When Ga on In's site in bixbyite In2O3 (Ia-3) (S6-symmetric In site, neutral, 1e20 defects/cm³) is calculated with PBEsol (partly with r2SCAN force constants) + T-matrix and Boltzmann transport (remark: the same calculation in r2SCAN missed its lab check), the reduction of the lattice thermal conductivity at 300 K is 2.8 % and the added thermal resistivity at 300 K is 2.3 m K/kW.
We ran PBEsol + Boltzmann transport on indium (#139) and found that its phonon-limited resistivity at 673 K (along a) is 16.5 μΩ cm, its phonon-limited resistivity at 673 K (along c) is 16.6 μΩ cm and its phonon-limited resistivity at 673 K (averaged over directions) is 16.6 μΩ cm.
When the (101) surface of Rh2Si (Pnma) (outer planes as cut: Rh/Si/Rh/Rh at depths of 0.0/0.2/0.6/1.4 Å, axes: 5.5 × 3.9 × 7.4 Å) is calculated with RPBE//rev-vdW-DF2 (remark: not checked against measurements), the work function is 4.26 eV.
We ran B2GP-PLYP-D3(BJ)//ωB97X-D3(BJ) on the gas-phase dissociative ionization e⁻ + ReO2(NH2) → ReO(NH2)⁺ + O + 2 e⁻ (remark: not checked against measurements) and found that its thermochemical threshold energy at 0 K is 15.34 eV.
We ran HSE06 on r2SCAN+rVV10 geometries on the noncentrosymmetric orthorhombic Pca2₁ polymorph of HfO₂ (+1% biaxial strain relative to the polar phase's (111) plane, lowest-energy orientation for this phase) (remark: not checked against measurements) and found that its highest filled level relative to the polar Pca21 film's (aligned at the anions) is 0.00 eV and its lowest empty level relative to the polar Pca21 film's (aligned at the anions) is 0.00 eV.
When a Zn atom (bonded to 4 O; to 5 O without the defect; 2.44 Å from the defect) at interstitial H (charge -1; as H on metal; nearest metals Ga at 1.8 Å, In at 2.0 Å, Zn at 2.4 Å, In at 2.5 Å and Ga at 2.8 Å) in amorphous phase of In-Ga-Zn-O with 3:2:1 cation stoichiometry is calculated with LAK on r2SCAN geometries (remark: such values missed their lab check; a learned potential made the glass; usually not the lowest form at this charge; includes a lasting rearrangement of the glass), the quadrupole coupling C_Q of ⁶⁷Zn is -20.6 MHz.
We ran DFT (r2SCAN) on a suspended (112̄0)-oriented film, 0.44 nm in thickness, of tungsten carbide (#187) ([11̄00] transport, 3 ML slab, 300 K) (remark: not checked against measurements; magnetic here, unlike the bulk, perhaps spuriously; functionals differ widely on its moments; another spin state competes) and found that its ballistic conductance per width is 4.02 G₀/nm, its ballistic conductance per cross-sectional area is 0.712 ×10¹⁵ S/m², its ratio to the bulk's ballistic conductance per area is 2.69, its ratio to the bulk's conductivity (at the same constant relaxation time) is 1.93 and its share of the ballistic conductance in the majority spin channel is 42 %.
When the first transition state in the aqueous oxidation of the Si-Si bond of Si(OSiH3)2(SiH3)-SiH3 (a cluster model of silicon under its native oxide) by peracetic acid (3 further explicit waters, etchant at 1 mol/L, multistep oxidation; at this point: Si-O forms and 3 H transfers) is calculated with B3LYP-D4/C-PCM, the Si-Si distance (bond to the leaving group) is 2.353 Å, the magnitude of the imaginary frequency is 546 cm-1, the Si-O distance (forming bond) is 2.019 Å and the angle between the forming bond and the bond to the leaving group is 85 degrees.